DFT results

Ag4AuBi (Pmma) by r2SCAN meta-GGA -> formation energy 0.06 eV/atom
CsRb2YCl6 (P21/c) by r2SCAN+rVV10 -> formation energy -2.50 eV/atom
Cm3SiS6Cl (P2_1) by r2SCAN meta-GGA -> formation energy -1.90 eV/atom
C10H6Cu2N4 (C2/c) by r2SCAN+rVV10 -> formation energy 0.14 eV/atom
Ag2 La7 Ru2 (Imm2) by r2SCAN meta-GGA -> formation energy -0.22 eV/atom
NbCl4F (P-1) by r2SCAN+rVV10 -> formation energy -1.94 eV/atom
S8 Zn1 Zr4 (R-3m) by r2SCAN meta-GGA -> formation energy -1.61 eV/atom
Na4LiPa3S8 (R-3m) by r2SCAN meta-GGA -> formation energy -1.72 eV/atom